Within a mean-field microkinetic model on optB88-vdW//rev-vdW-DF2 (worse than guessing on published processes), thermal ALD of RuAl on Al/Ru-terminated RuAl(110) from [RuCl2(CO)3]2, then AlH3(N(CH3)3) (doses: 10 Pa for 2 s then 100 Pa for 10 s, with 5 s purges) (remark: this model missed its lab check; growth from the precursor alone may be false; the model has no sink for the precursor's carbon, so any that stays limits growth; some by-products' volatility is assumed; the cycles deposit an excess of the co-reactant's metal, off the film's composition, with solid Al2O3 favoured; the amount may depend on the film's assumed reach; the co-reactant alone keeps depositing its own metal) is found to have a net Al growth per cycle (100 °C) of 860000 atoms/nm² and a net Ru growth per cycle (100 °C) of 10 atoms/nm². Within a mean-field microkinetic model on RPBE//rev-vdW-DF2 (worse than guessing on published processes), thermal ALD of ZrAl3 on Al-terminated D023-ZrAl3(110) from Zr(CH3O)(MeCp)2(CH3), then AlCl3, then H2 (doses: 10 Pa for 2 s then 100 Pa for 10 s then 100 Pa for 10 s, with 5 s purges) (remark: this model missed its lab check; the model has no sink for the precursor's carbon, so any that stays limits growth; no growth of ZrAl3; that may be false, as this functional puts deposition too far uphill; not yet steady) is found to have a net Al growth per cycle (200 °C) of -0.029 atoms/nm² and a net Zr growth per cycle (200 °C) of -0.0084 atoms/nm². thermal ALD of CuAl on Al/Cu-terminated η2-CuAl(001) (axes b < c < a) from Cu(hfac)(cod), then Al(CH3)2Cl, then H2 (doses: 10 Pa for 2 s then 100 Pa for 10 s then 100 Pa for 10 s, with 5 s purges, cod: 1,5-cyclooctadiene, hfac: hexafluoroacetylacetonate) was studied in a mean-field microkinetic model on RPBE//rev-vdW-DF2 (worse than guessing on published processes) (remark: this model missed its lab check; the precursor already loosens a ligand as it lands; the model has no sink for the precursor's carbon, so any that stays limits growth; saturation is unsure, as dense layers rebuild the surface; no growth of CuAl, with solid Al2O3 favoured; that may be false, as this functional puts deposition too far uphill), where its net Al growth per cycle (100 °C) equals 0.00 atoms/nm², its net Cu growth per cycle (100 °C) equals 0.00 atoms/nm², its net Al growth per cycle (200 °C) equals 0.00 atoms/nm², its net Cu growth per cycle (200 °C) equals 0.00 atoms/nm², its net Al growth per cycle (300 °C) equals 0.33 atoms/nm² and its net Cu growth per cycle (300 °C) equals 0.00 atoms/nm².